Computed values

crystal & space group & case & method & remark & result \\
\hline
InGaZnO4 & P2/m & interstitial Ga, with its cations ordered, net spin 0 μB at charge +3 and 1 μB at charge +2, in a metastable form at charge +3 & HSE06 hybrid DFT & the same atoms are lower as another defect; one charge is never the lowest (negative U); such energies were too low in their lab check & vertical photoionisation energy for electron release from charge state +2 1.44 eV; classical (Franck-Condon) emission energy for radiative hole capture at charge +2 1.58 eV \\
wurtzite-type Al$_{0.75}$Sc$_{0.25}$N substituted with magnesium on 12.5% of the cation sites and compensating nitrogen vacancies on 4.17% of the nitrogen sites & - & 0 GPa, Al$_{30}$Sc$_{12}$Mg$_6$N$_{46}$ quasirandom supercell, single configuration, one polar domain & r2SCAN+rVV10 & not checked against measurements & elastic stiffness constant C$_{11}$ 270 GPa; elastic stiffness constant C$_{12}$ 134 GPa; elastic stiffness constant C$_{13}$ 114 GPa; elastic stiffness constant C$_{33}$ 183 GPa; elastic stiffness constant C$_{44}$ 89 GPa \\
an isolated pair of neutral Zr and Hg atoms & - & lowest electronic state found, spin-unrestricted & scalar-relativistic r2SCAN & - & ⟨S²⟩ at 0.35 Å 0.00; ⟨S²⟩ at 0.4 Å 6.01; ⟨S²⟩ at 0.45 Å 2.96; ⟨S²⟩ at 0.5 Å 6.01; ⟨S²⟩ at 0.6 Å 6.02; ⟨S²⟩ at 0.7 Å 6.01 \\
hydroxylated wurtzite ZnO(0001), with 5.6 bridging OH per nm² & - & O atom (in C2H6GaO; bonded to H and Ga, and to Zn of the surface) of the adsorbed product of the step O-GaEt2* + H2O → O-GaEt(OH)* + C2H6 (earlier: GaEt3 binds at O-H and loses Et as C2H6), coverage 0.92 per nm² & r2SCAN on r2SCAN+rVV10 geometries & the slab has an unscreened polarization field; the product may have lower forms & O Bader charge (ground state) -1.30 e; Bader charge on core-ionised O, counting the hole's positive charge -0.83 e; extra electrons in the adsorbate's Bader volumes with the core hole relative to the ground state (overestimate of charge transfer) 0.25 \\